{"compound": "CNH₂* → CNH* + H* on the Si-terminated tetragonal MoSi₂(112) surface", "method": "rev-vdW-DF2", "d_TS(N-H), breaking bond [Å]": 1.47, "imaginary frequency of the transition state (magnitude, rigid slab) [1/cm]": 1303, "q_ads(TS), net Bader charge [e]": -1.00, "ZPVE correction to the forward barrier height [eV]": -0.19}
{"compound": "the reaction HN(CH3)2* → N(CH3)2* + H* on Si-terminated NbSi2(10-12)", "method": "rev-vdW-DF2", "d_TS(N-H), breaking bond [Å]": 1.60, "imaginary frequency of the transition state (magnitude, rigid slab) [1/cm]": 1014, "q_ads(TS), net Bader charge [e]": -0.71, "ZPVE correction to the forward barrier height [eV]": -0.24}
{"compound": "H loss from adsorbed Mo(NH₂)Br₃ to give Mo(NH)Br₃* and H* on β-Mo₂N(001) with Mo/N termination", "method": "rev-vdW-DF2", "d_TS(N-H), breaking bond [Å]": 1.45, "imaginary frequency of the transition state (magnitude, rigid slab) [1/cm]": 1343, "q_ads(TS), net Bader charge [e]": -1.22, "ZPVE correction to the forward barrier height [eV]": -0.22}
{"compound": "the reaction NH3* + O* → NH2* + OH* on Mo(321)", "method": "rev-vdW-DF2", "d_TS(N-H), breaking bond [Å]": 1.37, "H-O bond length in the transition state (forming bond) [Å]": 1.25, "imaginary frequency of the transition state (magnitude, rigid slab) [1/cm]": 1423, "q_ads(TS), net Bader charge [e]": -1.06, "ZPVE correction to the forward barrier height [eV]": -0.14}
{"compound": "the reaction NH2* + NH* → NH3* + N* on Hf/N-terminated HfN(100)", "method": "rev-vdW-DF2", "remark": "the program warned about an electronic state", "d_TS(N-H), breaking bond [Å]": 1.44, "N-H bond length in the transition state (forming bond) [Å]": 1.26, "imaginary frequency of the transition state (magnitude, rigid slab) [1/cm]": 1165, "q_ads(TS), net Bader charge [e]": -1.53, "ZPVE correction to the forward barrier height [eV]": -0.09}
{"compound": "CH₂NH₂(ads) → CH₂NH(ads) + H(ads) on the Ru(10-15) surface", "method": "rev-vdW-DF2", "d_TS(N-H), breaking bond [Å]": 1.51, "imaginary frequency of the transition state (magnitude, rigid slab) [1/cm]": 1133, "q_ads(TS), net Bader charge [e]": -0.35, "ZPVE correction to the forward barrier height [eV]": -0.26}